compound	symmetry	system	method	remark	result
hexagonal Ni2TeSe	P-6m2	-	r²SCAN	-	volume 17.6 Å³/atom
monoclinic TiDyO3Cl	C2/m	-	r²SCAN	4f levels left out	calculated band gap 3.72 eV
Cs5CuO3	P4/mmm	-	GGA-PBE	-	volume 30.5 Å³/atom
Mn2FeSn3	Cmmm	-	r²SCAN	-	density 7.47 g/cm³; energy above competing phases 18 meV/atom; cohesive energy 3.50 eV/atom; states at Fermi level 0.38 per eV per atom
cubic Ca3AsCl3	Pm-3m	-	r2SCAN+rVV10	-	volume 26.7 Å³/atom
NaCrTi2O6	Cm	-	r2SCAN+U	-	largest atomic moment 2.40 μB; magnetisation 0.27 T; lead of parallel spins over the best other order 0.0 meV per magnetic atom
tetragonal PdCoCs2F6	I4/mmm	transition: Curie	PBE+U linear response	-	Curie-Weiss temperature by linear response -430 K; magnon bandwidth by linear response 129 meV; spin-wave stiffness by linear response 1461 meV Å²
Cr6Ni16Si7	Fm-3m	-	r²SCAN	-	net moment 0.28 μB/atom
SrMnO2	Pnma	-	r2SCAN+U	-	energy of formation -2.53 eV/atom
tetragonal HfCa2Se4	I-42d	-	r²SCAN	-	energy of formation -1.78 eV/atom
monoclinic NaH2P3O6F6	C2/c	-	evGW0	-	calculated band gap 10.86 eV
LuOCl	P4/nmm	-	an optimally tuned hybrid (PBE-based)	-	tuned share of exact exchange at short range 40.0 %; spread of the Wannier function that it's tuned on 1.46 Å²